| Formula | Symmetry | Method | Remark | Result |
|---|---|---|---|---|
| Mg3Sc6HfTi2 | Cmmm | PBEsol | doubtful: it relaxed to a cell whose proportions differ from the given one's by over 8% | mean atomic volume 21.7 Å3/atom |
| Cs4TeHI | I4mm | rMGGAC | - | calculated E_gap 3.15 eV |
| cubic SrF2 | - | TASK | - | calculated E_gap 10.50 eV |
| Ta2GeSi3 | Cm | r²SCAN | - | DOS within ~0.2 eV of EF 0.259 states/eV per atom; Drude plasma energy ħω_p averaged over directions 5.734 eV; product of resistivity and electron mean free path, averaged over directions 13.27 10⁻¹⁶ Ω m² |